Simulation summary

PBEsol predicts that interstitial F at the Σ5 (310)[001] symmetric tilt grain boundary in NiAl with the CsCl structure (1 solute atom per 0.78 nm²) (remark: not checked against measurements) has a most negative segregation energy from an interstitial site in bulk NiAl (negative if segregation is favoured) of -2.17 eV. LAK on r²SCAN geometries predicts that an H atom (neighbours Zn at 1.69 Å (which has 4 O), Ga at 2.10 Å (4 O); nearest O at 2.20 and 2.25 Å) with the most spin in its sphere at interstitial H (charge 0; as H on metal; nearest metals Zn at 1.7 Å, Ga at 2.1 Å, Zn at 2.8 Å, Ga at 3.2 Å and In at 3.4 Å) in amorphous InGaZnO4 (cooled at 3 K/ps) (remark: a learned potential made the glass; this form is never the stable one in HSE06) has a spin-up minus spin-down s-electron count in the atomic PAW sphere of 0.228 electrons. a collision-limit estimate on r²SCAN-D4//PBE0-D3(BJ) gives the gas-phase reaction YCp3(PMe3) → YCp3 + PMe3 (remark: not checked against measurements) a log₁₀ of the upper-bound high-pressure-limit rate coefficient in s⁻¹ at 200 °C of 9.0, a log₁₀ of the upper-bound high-pressure-limit rate coefficient in s⁻¹ at 300 °C of 10.7 and a log₁₀ of the upper-bound high-pressure-limit rate coefficient in s⁻¹ at 400 °C of 11.9. ωB97X-D3(BJ) predicts that gaseous SiH3(OMe) (name: methoxysilane) has a minimum center–ligand bond length r(Si–H) of 1.478 Å, a maximum centre-to-ligand Si–H distance of 1.488 Å, a Si–O separation of 1.645 Å, a narrowest H–Si–H angle of 108 °, a largest ∠H–Si–H of 110 ° and a smallest ∠(H–Si–O) of 107 °. r2SCAN gives an In atom (bonded to 6 O; 3.73 Å from the defect) at an O vacancy holding one H (charge -1; as H on metal; the missing O was bonded to 2 In and 2 Ga; nearest metals Ga at 2.0 Å, In at 2.2 Å, In at 2.4 Å, Ga at 2.5 Å and Ga at 3.3 Å) in In-Ga-O in the amorphous phase (In:Ga at. ratio 3:1) (remark: not checked against measurements; a learned potential made the glass; it may ionize in a larger cell; metals trap two of the electrons, and in HSE06 such forms are almost never as stable as charge +1; includes a lasting rearrangement of the glass; without the cell's charged background, about 0.2 eV higher per unit of positive charge; with the core hole its sign may differ) an initial-state chemical shift of the In 1s binding energy from its mean in the defect-free film of -0.48 eV and an In 1s binding energy shift without final-state effects, relative to the same atom in the absence of the defect of -0.14 eV. ωB97M(2)//PBE0-D3(BJ) predicts that the gas-phase reaction Pd(OAc)2 → Pd(OAc) + OAc (remark: not checked against measurements) has a bond dissociation enthalpy at 298 K of 358.6 kJ mol⁻¹. r²SCAN-D4//ωB97X-D3(BJ) predicts that gaseous ZnPh2 (name: diphenylzinc) (remark: not checked against measurements) has an adiabatic ionisation energy of 8.23 eV. r²SCAN+rVV10 gives substitutional C at the N site in a freestanding β-ZrNCl monolayer (remark: a further charge may be stable) an equilibrium charge state at midgap of -1 e. rev-vdW-DF2 on r²SCAN+rVV10 geometries gives the reaction Si-Si + NH3 → Si-NH2 + H-Si of one molecule with one Si-Si bond in H12Si108 model of a-Si:H with 10% H (selected typical bond: 2.37 Å, target Si coordination: 4 Si, leaving Si coordination: 4 Si, angles to the bond at the leaving atom: 90°, 96°, 116°) (remark: the same calculation in r2SCAN+rVV10 missed its lab check on reaction energies; a learned potential made the glass; other bonds change too; some cells of the glass have a lower form) a ΔrE relative to the infinitely separated molecule and glass, negative if exoergic of 0.76 eV. scalar-relativistic r²SCAN gives an isolated pair of neutral Ar and Cs atoms (lowest electronic state found) a HOMO eigenvalue at an interatomic distance of 2 Å of -2.22 eV, a HOMO eigenvalue at an interatomic distance of 2.2 Å of -2.18 eV, a HOMO eigenvalue at an interatomic distance of 2.4 Å of -2.16 eV, a HOMO eigenvalue at an interatomic distance of 2.6 Å of -2.16 eV, a HOMO eigenvalue at an interatomic distance of 2.8 Å of -2.17 eV and a HOMO eigenvalue at an interatomic distance of 3 Å of -2.18 eV. DD-RSH-CAM predicts that an Au-for-Sn substitution in alpha-stannous oxide has a dNN(Au–O) at q = -1 of 2.94 Å, a displacement of Au from the lattice site in charge state -1 of 0.90 Å, a dNN(Au–Sn) at q = -2 of 3.01 Å and a displacement of Au from the lattice site in charge state -2 of 0.92 Å. transition-state theory on ωB97M-V//r²SCAN+rVV10 gives the reaction [C11H19O2]* + HfCp(NMe2)3 → NMe2* + [C11H19O2]Hf(C5H5)(NMe2)2 (HfCp(NMe2)3 = (cyclopentadienyl)tris(dimethylamido)hafnium) at a full inhibitor layer of 2,2,6,6-tetramethyl-3,5-heptanedione (enol) (bound by Hthd + NH2* → C11H19O2* + NH3; 1.7 per nm²), less one molecule per cell, on amorphous Si3N4 with 4.3×10¹⁴ cm⁻² NH2 and 4.3×10¹⁴ cm⁻² NH (A = 1.16 nm², P = 10 Pa) (remark: not checked against measurements; from a constrained structure, not a true saddle; its edge-sharing tetrahedra may be unusually reactive; one patch of a glass that a learned potential made; the reference layer relaxed to a lower form; the slab has a lower form; with estimated vibrations) a log10 k_fwd (k_fwd in s⁻¹, adsorbed reactant) at 250 °C of -40.5. ωB97X-D3(BJ) predicts that gaseous Mo(EtCp)⁺ (triplet, rearranged, cation of: (ethylcyclopentadienyl)molybdenum) has a charge on the Mo atom from Hirshfeld population analysis (HPA) of 0.64 e and a Hirshfeld spin population ρ_spin(Mo) of 1.79. PBE0-D3(BJ)//ωB97X-D3(BJ) predicts that gaseous Rh(NH2)(OAc)2 (name: bis(acetato)(amido)rhodium) has an electronic energy of the triplet state with respect to the singlet state of 0.25 eV. HSE06 on r²SCAN geometries gives an O atom (neighbours Zn at 1.96 Å (which has 5 O), In at 2.06 Å (4 O), In at 2.10 Å (6 O); 3.04 Å from the defect) at an O vacancy holding one H (charge 0; as H on metal; the missing O was bonded to 2 In and 1 Ga; nearest metals Zn at 1.7 Å, Ga at 1.9 Å, In at 2.4 Å, In at 2.5 Å and In at 3.8 Å) in amorphous In-Ga-Zn-O (In:Ga:Zn = 1:2:1) (remark: not checked against measurements; a learned potential made the glass; it may ionize in a larger cell; this form is never the stable one in HSE06) a ¹⁷O a_iso of -13.2 MHz, a ¹⁷O hyperfine principal value (smallest in magnitude) of -7.6 MHz, a principal ¹⁷O HFCC (middle in magnitude) of -7.7 MHz and a principal value of A(¹⁷O) with the largest magnitude of -24.4 MHz. binary-encounter-Bethe (BEB) theory on Hartree-Fock orbitals with an ωB97M-V threshold predicts that gaseous ReF2 (name: rhenium difluoride) (remark: not checked against measurements; Hartree-Fock's electronic state may differ from DFT's) has a peak value of the total electron ionisation cross-section Q_ion of 6.65 Å² and an E(σ_max) for electron-impact ionization of 98 eV.